First-principles data

Within WC, Sc₂Ag₂HfZrS₈ (space group C2/m, monoclinic) (remark: doubtful: it includes the strain energy of another functional's geometry) is found to have a ΔE_mix vs. Imma ScAgZrS₄ and Imma ScAgHfS₄ of 0.044 meV per atom.